{"compound": "otherwise clean Si(001)-2×1", "system": "reaction H* + Cl* → HCl(g) (recombinative desorption) at the two atoms of one dimer (Si-H and Ge-Cl), 2.36 nm² cell", "method": "RPBE//r²SCAN+rVV10", "remark": "not checked against measurements", "reaction energy (to the separated products) [eV]": 1.68}
{"compound": "rutile GeO2", "system": "Al replacing Ge (AlGe), charge 0, spin 1/2, about Cs symmetry, nucleus: Ge with 6 O at 1.83 to 2.02 Å, 2.02 Å from the atom with the most spin", "method": "PBEsol on HSE06 geometries", "remark": "the isotropic part lacks core polarization", "isotropic ⁷³Ge hyperfine coupling a [MHz]": 4.71, "axial ⁷³Ge hyperfine coupling b (A∥ = a + 2b) [MHz]": 0.10}
{"compound": "individual nickel atom adsorbed on Si(111) whose outermost atoms are each terminated by one hydrogen atom", "method": "transition-state theory on rev-vdW-DF2", "remark": "the same calculation in r2SCAN+rVV10 missed its lab check on barriers; the adatom is metastable, as it's lower once it enters or rearranges the surface; it lies within the top layers, so is no ordinary adatom; the prefactor is assumed, and may be tenfold off; only a scale, as the barrier is under 3 kT", "rate per path of hopping in the easiest direction (250 °C) [s⁻¹]": 9.9e+11, "rate per path of hopping in the easiest direction (400 °C) [s⁻¹]": 2.2e+12}
{"compound": "vacant O site in amorphous Ga–Zn oxide (Ga:Zn = 1:1)", "system": "realization no. 5 of the 162-atom cell", "method": "HISS", "remark": "a learned potential made the glass; not checked against measurements; the highest saddle's energy is only estimated; a lower path may be missing", "long-range migration barrier from the deepest site (charge +2) [eV]": 1.85}
{"compound": "clean β-Si3N4(0001) surface", "system": "O atom (in OH; bonded to H, and to Si of the surface; donating an H bond to N) of reacted acetic acid (split into C2H3O (on N and Si) and OH (on Si)), at a coverage of 0.67/nm²", "method": "PBEsol ΔSCF on r²SCAN+rVV10 geometries", "remark": "not checked against measurements; the surface is metastable, as it has a lower form; other products may be lower", "core-level O 1s binding-energy shift (relative to O bonded to H and C in gaseous AcOH) [eV]": -2.76}
{"compound": "free pair of neutral manganese and technetium atoms", "system": "b = 0 trajectory on the lowest electronic state found, as a function of relative translational energy", "method": "scalar-relativistic MP2", "remark": "not checked against measurements", "distance of closest approach (at 30 eV) [Å]": 1.187, "distance of closest approach (at 100 eV) [Å]": 0.990, "distance of closest approach (at 300 eV) [Å]": 0.795, "distance of closest approach (at 1000 eV) [Å]": 0.596, "distance of closest approach (at 3000 eV) [Å]": 0.4147}
{"compound": "Ni3AuSi6", "space_group": "R-3m", "system": "geometry optimized at the r²SCAN level", "method": "r²SCAN+SOC", "mean Fermi velocity [×10⁵ m/s]": 9.94}
{"compound": "Ru", "space_group": "Fm-3m", "system": "As_Ru at the ISF on the (111) plane, vs. its position in the bulk host", "method": "RPBE on rescaled r²SCAN geometries (VASP)", "remark": "not checked against measurements; the reference site may not be converged", "site energy (1.1 Å from the fault's middle, in hexagonal stacking) [eV]": 0.491, "site energy (3.2 Å from the fault's middle, in cubic stacking) [eV]": 0.177, "site energy (5.4 Å from the fault's middle, in cubic stacking) [eV]": -0.030}
{"compound": "gas-phase ion-pair formation e⁻ + Ta(OMe)4 → Ta(OMe)3⁺ + OCH3⁻ + e⁻", "method": "ωB97M-V//ωB97X-D3(BJ)", "remark": "not checked against measurements", "thermochemical threshold energy at 0 K [eV]": 8.06}
{"compound": "boron-doped amorphous silica (4 B per 15 Si, Si30B8O72 supercell)", "system": "reaction B-O + H2O → B-OH + H-O of one molecule with one B-O bond, one representative 1.36 Å B–O bond in a 125° B–O–Si linkage, with 3 O ligands on the attacked B and 1 B and 1 Si on the leaving O", "method": "r²SCAN+rVV10", "remark": "the glass is a bond-switching model", "calculated gap of the cell at Γ (before the molecule comes) [eV]": 6.20, "calculated gap of the cell at Γ (with the molecule beside it, before it reacts) [eV]": 5.91, "calculated gap of the cell at Γ (at the transition state) [eV]": 6.12, "calculated gap of the cell at Γ (in the product) [eV]": 6.16}
{"compound": "free pair of neutral argon and mercury atoms", "system": "lowest-energy state found, with respect to the isolated atoms", "method": "scalar-relativistic CCSD(T)", "remark": "not checked against measurements", "interaction energy (1.6 Å apart) [eV]": 17.21, "interaction energy (1.8 Å apart) [eV]": 8.806, "interaction energy (2 Å apart) [eV]": 4.650, "interaction energy (2.2 Å apart) [eV]": 2.499, "interaction energy (2.4 Å apart) [eV]": 1.346, "interaction energy (2.6 Å apart) [eV]": 0.715}
{"compound": "single Au atom on freestanding 1T-TiS2 monolayer with two S vacancies at nearest sites on opposite faces", "system": "at the saddle point for penetration through the sheet", "method": "r²SCAN+rVV10", "remark": "the spin state depends on the k-mesh", "Hirshfeld moment of Au [μB]": 0.01, "net spin moment [μB]": 2.73}